Calculated properties

DyBiBr₆ in #5
functional: r²SCAN+rVV10 shifted to the HSE06 gap
zero-frequency electronic refractive index: 2.07
high-frequency dielectric constant: 4.30
RI at 589 nm: 2.16
optical birefringence (λ → ∞): 0.053
birefringence at a wavelength of 589 nm: 0.063
Abbe coefficient: 16

molybdenum oxytribromide in #14
functional: r²SCAN+U+rVV10 shifted to the HSE06 gap
zero-frequency electronic refractive index: 2.43
high-frequency dielectric constant: 5.91
RI at 589 nm: 3.02
optical birefringence (λ → ∞): 0.171
birefringence at a wavelength of 589 nm: 0.522
direct absorption onset at α = 1 μm⁻¹: 2.04 eV

manganese silicon nitride in #33
functional: r²SCAN shifted to the HSE06 gap
zero-frequency electronic refractive index: 2.22
high-frequency dielectric constant: 4.92
RI at 589 nm: 2.28
optical birefringence (λ → ∞): 0.019
birefringence at a wavelength of 589 nm: 0.025
Abbe coefficient: 27

K2C3O3N3H in Cmcm
functional: r²SCAN shifted to the HSE06 gap
zero-frequency electronic refractive index: 1.68
high-frequency dielectric constant: 2.82
RI at 589 nm: 1.70
optical birefringence (λ → ∞): 0.318
birefringence at a wavelength of 589 nm: 0.345
Abbe coefficient: 38

Rb₂CaCeS₄ in #10
functional: r²SCAN+rVV10 shifted to the HSE06 gap
zero-frequency electronic refractive index: 2.16
high-frequency dielectric constant: 4.66
RI at 589 nm: 2.33
optical birefringence (λ → ∞): 0.185
birefringence at a wavelength of 589 nm: 0.280
direct absorption onset at α = 1 μm⁻¹: 2.55 eV

Ba₃CaCuSi₆O₁₇ in #40
functional: r²SCAN shifted to the HSE06 gap
zero-frequency electronic refractive index: 1.61
high-frequency dielectric constant: 2.59
RI at 589 nm: 1.62
optical birefringence (λ → ∞): 0.015
birefringence at a wavelength of 589 nm: 0.018
Abbe coefficient: 68

Ruddlesden–Popper gadolinium titanium oxysulfide
functional: r²SCAN shifted to the HSE06 gap
zero-frequency electronic refractive index: 2.41
high-frequency dielectric constant: 5.80
RI at 589 nm: 2.54
optical birefringence (λ → ∞): 0.025
birefringence at a wavelength of 589 nm: 0.036
direct absorption onset at α = 1 μm⁻¹: 2.80 eV

Sr₂ZnMoN₄ in #59
functional: r²SCAN shifted to the HSE06 gap
zero-frequency electronic refractive index: 2.43
high-frequency dielectric constant: 5.89
RI at 589 nm: 2.57
optical birefringence (λ → ∞): 0.140
birefringence at a wavelength of 589 nm: 0.213
direct absorption onset at α = 1 μm⁻¹: 2.60 eV